PET-OMat-S (machine-learned potential) predicts that L12 Mn3Pt (space group Pm-3m) (+1.2% uniaxial strain along [110]) has a lowest zone-centre optic mode frequency (negative when imaginary) of 131.2 cm^-1.

PET-OMAD-S (machine-learned potential) predicts that ordered PbSe1.5S0.5 (space group Fmm2) has an average volume per atom of 25 Å³ per atom.